Simulation summary

| Crystal | Space group | Case | Functional | Remark | Result |
|---|---|---|---|---|---|
| trigonal Al3Ni2 | P-3m1 | vacancy-assisted Sc migration, replacing aluminum, with an aluminum-site vacancy as its partner | DFT-r2SCAN | not checked against measurements; the host rearranges differently round the pair and the lone vacancy; in the lowest pair an atom of Ni has filled the Al vacancy and left its own site empty | solute–vacancy binding energy (positive = attractive) 0.79 eV |
| restructured, hydroxylated h-La2O3(0001) surface bearing OH, after uptake of 3.3 HCl molecules per nm² | - | lateral cell area of 1.20 nm² | r2SCAN+rVV10 | a rebuilt layer, which a real surface needn't reach | mean Bader charge of added Cl bonded to 3 La -0.78 e; average Cl–La bond length of added Cl bonded to 3 La 3.032 Å |
| Ge substituting for Al at the Σ3 (111)[1-10] symmetric tilt grain boundary in CsCl-type RuAl | - | one solute atom per 0.62 nm² | RPBE | not checked against measurements; the fracture surfaces are metastable | Rice-Wang embrittlement energy per solute atom, signed negative for embrittlers and positive for cohesion enhancers, solute not redistributed after cleavage -0.61 eV |
| Ba on the Al site at the 180° domain boundary on the (11-20) plane in wurtzite AlN | - | armchair polarity inversion boundary, -1 charge state, one defect for every 107 Å² of boundary | LDA on r2SCAN+rVV10 geometries | not checked against measurements; uncorrected for its images' field, which can attract the wall | magnitude of ΔE between the domains on either side of the wall 0.000 eV |
| cubic TaC | Fm-3m | freestanding nanowire (growth direction [100], diameter 0.76 nm), modeled as a periodic Ta9C9 cell of 18 atoms | RPBE on rescaled r2SCAN geometries | not checked against measurements | energy per atom relative to the bulk crystal at 0 K 0.688 eV/atom; excess energy per unit nominal surface area at 0 K 1.84 J m-2 |
| single Hf adatom at a close-packed step of W(110) | - | - | transition-state theory on r2SCAN+rVV10 | this method missed its lab check on barriers; the program warned about an electronic state; the slab's magnetism may be an artefact; the prefactor is assumed, and may be tenfold off | exchange-mediated step-descent rate per path, 25 °C 5.7e-18 s⁻¹; exchange-mediated step-descent rate per path, 100 °C 4.6e-12 s⁻¹; exchange-mediated step-descent rate per path, 250 °C 2.5e-05 s⁻¹; exchange-mediated step-descent rate per path, 400 °C 0.13 s⁻¹ |
| 3C-SiC (F-43m) with B on 1.56% of the Si sites (7.6×10²⁰ cm⁻³) | - | periodic array of neutral dopants, at the undoped r2SCAN lattice, no spin-orbit coupling | DFT-r2SCAN | not checked against measurements | doped-to-undoped band velocity ratio at the Fermi surface, corrected for supercell band folding 0.97; band-unfolding weight on the Fermi surface 92 %; boron admixture in the band at the Fermi energy 1.4 %; wavefunction weight of the undoped band on the replaced atom at k_F 0.4 % |
| unsupported w-AlN(0001) film (P6_3mc, 7 cation layers) | - | 2 × 2, OH⁻ and H⁺ adsorbed on the positive and negative faces respectively, 3 of each per cell, 1 In for Al per 33 Å² cell in the outermost cation layer on the negative side | LDA on r2SCAN+rVV10 geometries | not checked against measurements | solution energy (taking up wurtzite InN and giving off wurtzite AlN) 0.496 eV per In |
| gas-phase ligand exchange MoO2(acac)2 + SiH(CH3)3 → MoH(O)2(acac) + Si(CH3)3(OC(CH3)(CHC(CH3)(O))) | - | acac: acetylacetonate | ωB97M-V//ωB97X-D3(BJ) | not checked against measurements | enthalpy change from reactants to products at 298 K 57.2 kJ/mol; ΔG of reaction at 100 °C and 1 bar 40.9 kJ/mol; ΔG of reaction at 200 °C and 1 bar 37.3 kJ/mol; ΔG of reaction at 300 °C and 1 bar 33.7 kJ/mol; ΔG of reaction at 400 °C and 1 bar 30.3 kJ/mol |
| α-GaN | - | vacancy-Be pair (VN–BeGa), charge +1, spin 1/2, about C3v symmetry, nucleus: Ga with 4 N at 1.94 to 1.97 Å, 5.26 Å from the atom with the most spin, mean of 3 alike | PBEsol on HSE06 geometries | this charge is never the stable one; rough, as it's sensitive to the k-mesh; the isotropic part lacks core polarization | Fermi contact term for ⁶⁹Ga 20.4 MHz; axial hyperfine coupling constant b of ⁶⁹Ga (with A∥ = a + 2b) 0.52 MHz |
| amorphous InGaZnO_x (In/Ga/Zn molar ratio 5/1/6) | - | O atom (of a hydroxyl; neighbours Zn at 1.98 Å (which has 4 O), Zn at 2.00 Å (4 O), In at 2.20 Å (5 O); H at 1.007 Å; 1.01 Å from the defect) at interstitial H (charge +1; as a hydroxyl; nearest metals Zn at 2.4 Å, Zn at 2.4 Å, In at 2.6 Å, Ga at 2.7 Å and In at 2.9 Å) | r2SCAN ΔSCF | a learned potential made the glass; without the cell's charged background, about 0.2 eV higher per unit of positive charge | core-electron binding energy shift ΔCEBE of O 1s from the O mean in the defect-free film 2.03 eV |
| α-Ga2O3 | - | interstitial Cu atom (Cu_{i}), q = +1, defect density 1×10²⁰ cm⁻³, without phonon-carrier scattering, orientational average | r2SCAN + T-matrix and Boltzmann transport | this method missed its lab check on dopants that give free carriers; the defect's scattering is probably a little low; rough, as an atom is too loosely held to be harmonic | lattice thermal conductivity κ_L at 200 K 20.8 W m⁻¹ K⁻¹; lattice thermal conductivity κ_L at 400 K 10.2 W m⁻¹ K⁻¹; lattice thermal conductivity κ_L at 600 K 6.90 W m⁻¹ K⁻¹ |